Computed values

- trigonal InBiCaCl<sub>6</sub> in P-31c: r²SCAN shifted to the HSE06 gap + SOC computed onset above band gap 0.02 eV, onset of direct absorption at 10 per μm 2.83 eV, direct absorption at 589 nm 0.00 per μm, efficiency of an ideal solar cell 0.5 μm thick by direct absorption 9.5 %
- monoclinic BiPbTlS<sub>3</sub> in P2<sub>1</sub>/m: r²SCAN shifted to the HSE06 gap + SOC computed onset above band gap 0.18 eV, onset of direct absorption at 10 per μm 1.51 eV, direct absorption at 589 nm 29 per μm, efficiency of an ideal solar cell 0.5 μm thick by direct absorption 14.7 %
- orthorhombic SrSb<sub>2</sub>Te<sub>4</sub> in Cmcm: r²SCAN+rVV10 shifted to the HSE06 gap computed onset above band gap 0.14 eV, onset of direct absorption at 10 per μm 1.08 eV, direct absorption at 589 nm 63 per μm, efficiency of an ideal solar cell 0.5 μm thick by direct absorption 14.0 %
- La2AuInSe5 in Cmc21: r²SCAN+rVV10 shifted to the HSE06 gap computed onset above band gap 0.34 eV, onset of direct absorption at 10 per μm 2.41 eV, direct absorption at 589 nm 2.1 per μm, efficiency of an ideal solar cell 0.5 μm thick by direct absorption 23.0 %
- monoclinic In<sub>3</sub>AsS<sub>3</sub> in Cm: r²SCAN+rVV10 shifted to the HSE06 gap computed onset above band gap 0.22 eV, onset of direct absorption at 10 per μm 2.98 eV, direct absorption at 589 nm 2.8 per μm, efficiency of an ideal solar cell 0.5 μm thick by direct absorption 25.0 %
- Mg2VWO6 in P1: r²SCAN+U shifted to the HSE06 gap computed onset above band gap 0.14 eV, onset of direct absorption at 10 per μm 2.10 eV, direct absorption at 589 nm 10 per μm, efficiency of an ideal solar cell 0.5 μm thick by direct absorption 27.8 %
- hexagonal NiO<sub>2</sub> in P6<sub>3</sub>mc: r²SCAN+U+rVV10 shifted to the HSE06 gap computed onset above band gap 0.26 eV, onset of direct absorption at 10 per μm 3.13 eV, direct absorption at 589 nm 0.00 per μm, efficiency of an ideal solar cell 0.5 μm thick by direct absorption 6.4 %
- orthorhombic ZrGeTe<sub>3</sub>Se in Cmc2<sub>1</sub>: r²SCAN+rVV10 shifted to the HSE06 gap computed onset above band gap 0.31 eV, onset of direct absorption at 10 per μm 1.66 eV, direct absorption at 589 nm 19 per μm, efficiency of an ideal solar cell 0.5 μm thick by direct absorption 23.9 %
- rhombohedral Sc<sub>7</sub>NiBr<sub>12</sub> in R-3: r²SCAN+rVV10 shifted to the HSE06 gap computed onset above band gap 0.14 eV, onset of direct absorption at 10 per μm 1.11 eV, direct absorption at 589 nm 20 per μm, efficiency of an ideal solar cell 0.5 μm thick by direct absorption 26.5 %
- monoclinic PaAg<sub>2</sub>K<sub>2</sub>Se<sub>4</sub> in C2/m: r²SCAN+rVV10 shifted to the HSE06 gap computed onset above band gap 0.26 eV, onset of direct absorption at 10 per μm 3.74 eV, direct absorption at 589 nm 0.43 per μm, efficiency of an ideal solar cell 0.5 μm thick by direct absorption 11.2 %
- Rb2ZnSn in Cmcm: r²SCAN shifted to the HSE06 gap computed onset above band gap 0.19 eV, onset of direct absorption at 10 per μm 1.78 eV, direct absorption at 589 nm 40 per μm, efficiency of an ideal solar cell 0.5 μm thick by direct absorption 22.5 %
- NaAsS2 in P21/c: r²SCAN shifted to the HSE06 gap computed onset above band gap 0.21 eV, onset of direct absorption at 10 per μm 2.79 eV, direct absorption at 589 nm 0.30 per μm, efficiency of an ideal solar cell 0.5 μm thick by direct absorption 17.3 %